Calculated properties

Task: estimate the harmonic transition-state theory on r2SCAN+rVV10//rev-vdW-DF2 result for the reaction cyclo[CH(O)CH2CH2CHCHCH2CH2CH]* → cyclo[CCH2CH2CH(O)CHCH2CH2CH]* + H* on Ru(0001) (remark: the same calculation in rev-vdW-DF2 missed its lab check on barriers).
Answer: base-10 logarithm of the forward reaction rate constant in s⁻¹ at 200 °C 12.6, base-10 logarithm of the forward reaction rate constant in s⁻¹ at 300 °C 12.7, base-10 logarithm of the forward reaction rate constant in s⁻¹ at 400 °C 12.8 and 300 °C reverse rate constant per site at unit coverages, log10(k/s⁻¹) 7.3